Computed values

According to ωB97X-D3(BJ), the transition state of the gas-phase silylation Mo(CH2CHCH2)Cp(CO)2 + SiHCl3 → Mo(SiCl3)Cp(CO)2 + CH3CHCH2 (singlet path) has a Mo-C distance (breaking bond) of 2.34 Å, a Mayer bond order (MBO) of the Mo–C bond being broken of 0.81, a H-Si distance (breaking bond) of 2.43 Å, a Mayer bond order (MBO) of the H–Si bond being broken of 0.05, a length of the developing molybdenum–silicon bond of 2.48 Å and a forming-bond Mo-Si Mayer BO of 0.91.